Simulation summary

## Zn at the (10-11)[1-210] symmetric tilt grain boundary in hcp Ru, one solute atom per 0.66 nm²
RPBE results
remark: the same calculation in r2SCAN missed its lab check
segregation energy at the most stable site, relative to a substitutional site in bulk Ru (negative = favorable segregation): -0.47 eV